DFT results

Formula  Space group  Functional  Calculated energy band gap [eV]
WP3O9  Cc, monoclinic  HSE06 hybrid DFT  3.57
NiTi4Sb2  I4/mcm, tetragonal  r2SCAN meta-GGA  0.00